DFT results

interstitial H in amorphous In-Ga oxide (In:Ga = 3:1) (charge -1, as a hydroxyl whose O is bonded to In at 2.14 Å, In at 2.31 Å, with the next O 2.55 Å from H) was studied in r²SCAN (remark: a learned potential made the glass; this method's wavenumbers just missed their lab check), where its harmonic O-H stretch wavenumber equals 3711 cm-1, its O-H bond length equals 0.968 Å and its Bader charge of H equals 0.57 e.
A C atom (in C2F3O2; bonded to 2 O and C) of reacted CF3COOH (split into C2F3O2 (on Hf) and H (on O)) on amorphous HfO₂ surface with OH at an areal density of 6.7 nm⁻² (at a coverage of 0.84/nm²) was studied in r²SCAN+rVV10 (remark: one small patch, and a learned potential made the glass; other products may be lower), where its shortest bond length C-O equals 1.25 Å, its longest bond length C-O equals 1.26 Å, its bond length C-C equals 1.54 Å and its height above the adsorbate-free surface's top heavy atom equals -0.5 Å.
Within r²SCAN-D4//ωB97X-D3(BJ), gaseous CFClBr2 (name: dibromochlorofluoromethane) (remark: not checked against measurements) is found to have an adiabatic ionization energy (the cation is rearranged) of 10.10 eV, a vertical electron affinity of 0.42 eV, an adiabatic electron affinity of 1.59 eV and an anion vertical detachment energy of 2.86 eV.
Within HSE06 ΔSCF on r²SCAN+rVV10 geometries, a Ta atom (in C10H31N5Ta; bonded to 5 N, and to O of the surface) of reacted Ta(NMe2)5 (turned into C10H31N5Ta (with H from the slab, on Ga and O)) on amorphous InGaZnO4 with 6.9 OH per nm² (coverage 0.86 per nm²) (remark: its lab check passed, but had no case like this; one small patch, and a learned potential made the glass; the surface is metastable, as it has a lower form; its calibration, in a metal, may not carry over; other products may be lower; less sure for a transition metal in a compound) is found to have a core-level Ta 4f7/2 binding energy (from the vacuum level of the adsorbate-free surface, calibrated to one measured line) of 30.08 eV.
Within rev-vdW-DF2, the band of the Si-H stretch of SiH bonded to three Si (one mode per cell) at the reacting site after the step GeH4(g) → GeH3* + H* (at an adatom and the nearest rest atom (bare Si and bare Si)) on clean Si(111)-2×2 with adatoms (cell covering 1.5 square nanometres) (remark: not checked against measurements; the product may have lower forms) is found to have an infrared intensity (per cell, field normal to the surface) of 7.2 km/mol.
Tetraisopropoxohafnium adsorbed on a-Ta₂O₅ slab with 4.7 surface OH per nm² (cell footprint 1.27 nm²) was studied in transition-state theory on rev-vdW-DF2//r²SCAN+rVV10 (remark: not checked against measurements; one patch of a glass that a learned potential made; the adsorbed molecule has a nearly broken bond; the slab has a lower form), where its Arrhenius activation energy of molecular desorption (250 °C) equals 2.24 eV, its log10 of the rate constant of molecular desorption in s⁻¹ (150 °C) equals -1.7, its log10 of the rate constant of molecular desorption in s⁻¹ (250 °C) equals 3.4, its log10 of the rate constant of molecular desorption in s⁻¹ (350 °C) equals 6.9 and its log10 of the rate constant of molecular desorption in s⁻¹ (450 °C) equals 9.4.
Within transition-state theory on RPBE//r²SCAN+rVV10, the etch step (*O)Si(CH3)3 + HF(g) → *OH + SiF(CH3)3(g) (HF breaking the last Si-O back bond) on TMS-capped α-cristobalite SiO₂(101) (2.4 OTMS/nm², 2.4 OH/nm²) (simulation cell with a 1.63 nm² cross-section parallel to the surface) (remark: r2SCAN+rVV10 missed its lab check on barriers) is found to have a log10 of the rate of crossing the barrier in s⁻¹ (from the gas at 1 Torr, per free site, 25 °C) of -19.6, a log10 of the rate of crossing the barrier in s⁻¹ (from the gas at 1 Torr, per free site, 250 °C) of -10.3 and a log10 of the rate of crossing the barrier in s⁻¹ (from the gas at 1 Torr, per free site, 600 °C) of -5.2.
A free-standing (110) slab, 0.45 nm thick, of MoSi₂ (moly disilicide) in I4/mmm, No. 139 (number of atomic layers N = 2) was studied in PBEsol on rescaled r²SCAN geometries, where its density of states at the Fermi level equals 0.655 states/(eV atom).
the gas-phase reaction MoO2(NMe2)2 → MoO2(NMe2) + NMe2 was studied in CCSD(T)//PBE0-D3(BJ) (remark: not checked against measurements), where its bond dissociation enthalpy at 298 K equals 329.8 kJ/mol.
Hf₀.₅Zr₀.₅O₂:Y (Pca2₁, 6.25% cation-site substitution, 1.56% of O sites vacant for charge balance) (single-domain (001) epitaxial film at +2% in-plane biaxial strain, single Hf₁₅Zr₁₅Y₂O₆₃ SQS, 1 ∥ long axis, 3 ∥ polarization defined relative to the fluorite phase) was studied in r²SCAN (remark: not checked against measurements), where its piezoelectric constant d33,f of a clamped film (along its normal) equals -5.63 pm/V.
Within r²SCAN+rVV10, polar orthorhombic HfO₂ (space group Pca2_1) with 12.5% of the cations replaced by La and 6.25% of the anions replaced by F (fully relaxed, one Hf₂₈La₄O₆₀F₄ SQS, uniform shift-across (SA) switching path through Pbcm, O passing through the cation planes) (remark: not checked against measurements) is found to have a switching barrier of 149.2 meV per formula unit, an energy of the reversed state relative to the start, with the dopants left in place of 21.1 meV per formula unit and a spontaneous polarization (half the charge switched along c) of 65.3 μC/cm².
Within PBE0-D3(BJ)//ωB97X-D3(BJ), gaseous GaMe2(NEtMe) (name: (ethylmethylamido)dimethylgallium) (remark: not checked against measurements; the ion is at best metastable) is found to have an adiabatic electron affinity of -0.16 eV and an anion vertical detachment energy of 0.63 eV.